Computed values

We ran r²SCAN on Ba2Sb2O5 in P21/c and found that its minimum distance from Sb to its nearest neighbors is 1.955 Å and its first-shell Sb bond distance (max.) is 2.108 Å.

When Ga7P4Sb3 in Cm is calculated with GGA-PBE, the minimum distance from Sb to its nearest neighbors is 2.609 Å and the first-shell Sb bond distance (max.) is 2.685 Å.

We ran rev-vdW-DF2 on ordered Sb2Se1.5Te1.5 in C2/m and found that its minimum distance from Sb to its nearest neighbors is 2.821 Å and its first-shell Sb bond distance (max.) is 3.159 Å.

We ran r²SCAN on In2GaSb3 in Cc and found that its minimum distance from Sb to its nearest neighbors is 2.653 Å and its first-shell Sb bond distance (max.) is 2.841 Å.